DFT results

Within PBEsol ΔSCF on r²SCAN geometries, a Zr atom (bonded to 6 O at 2.00 to 2.46 Å and 1 Cl at 2.47 Å; bonded to the added Cl; 3.4 Å into the monoclinic ZrO2(010) from the electrode's outer plane) at Cl on O's site (2.1 Å into the monoclinic ZrO2(010) from the electrode's outer plane) in a stack of TiN(001)/m-ZrO2(010)/TiN(001) (+5.5 O/nm²) (remark: atoms' shifts narrowly missed their lab check; one small model of the interface; a final state screened by an electron from the metal, up to 1 eV under the poorly screened one; the oxide's binding energies are probably too high) is found to have a Zr 3d BE shift vs. ZrF4(g) (solid from EF, gas from E_vac) of -9.05 eV.